Calculated properties

We ran rVV10 on NbMn2Te6 (C2/m) and found that its heat of formation is -0.2 eV per atom.